Task: estimate the r²SCAN result for a trigonal La6RhCo2(11-20) slab (P-31m) (13.9-Å-thick slab).
Answer: ⟨dNN⟩ 2.636 Å, distance between the top and bottom atomic planes of the slab 12.40 Å and minimum nearest-neighbour distance 2.290 Å

Task: estimate the r2SCAN+D3(BJ) result for a free-standing 2D crystal of monoclinic MnCoO4 (C2/m) (2 ML).
Answer: largest local magnetic moment (spin contribution) 2.677 μ_B

Task: estimate the r2SCAN+D3(BJ) result for a neutral Li interstitial in HfWTi2O8 (C2/m) (36-atom cell).
Answer: D(E) averaged from about 0.4 eV below to about 0.4 eV above EF 0.291 states/eV per atom, spin polarisation in the vicinity of the Fermi level 73.53 %, total magnetization of the cell 6.999 μ_B and largest local magnetic moment (spin contribution) 0.830 μ_B

Q: What does GGA-PBEsol give for a neutral Al vacancy (site 1 of 4) in Al4PAs3 (R3m) (32-atom cell) (remark: doubtful)?
A: The total magnetization of the cell is 0.185 μ_B and the largest local magnetic moment (spin contribution) is 0.028 μ_B.

Q: What does PET-MAD-S 1.6 (machine-learned potential) give for rhombohedral Ti8PbO9 (R3m) (dopants close together)?
A: The pair interaction energy E_int (negative values indicate attraction) is -0.178 eV.

Q: What does HSE12s give for the (11-20) surface of LaPdCuGa (R3m) (6.5 Å film) (remark: doubtful: it includes the strain energy of another functional's geometry)?
A: The surface energy γ is 1.1 J m⁻².

Task: estimate the r²SCAN result for a Ni atom occupying a Pd lattice site (Ni_Pd) (site 1 of 3) in tetragonal PtPd5Ag4 (P4/mmm) (on 1 of 20 sublattice sites).
Answer: largest local magnetic moment (spin contribution) 0.958 μ_B

Task: estimate the GGA-PBEsol result for a neutral Lu-on-Ba antisite (Lu_Ba) in double perovskite Ba2LuIrO6 (30-atom supercell).
Answer: D(E) averaged from about 0.4 eV below to about 0.4 eV above EF 0.426 states/eV per atom, spin polarisation in the vicinity of the Fermi level -42.46 %, total magnetization of the cell 4.987 μ_B and largest local magnetic moment (spin contribution) 0.796 μ_B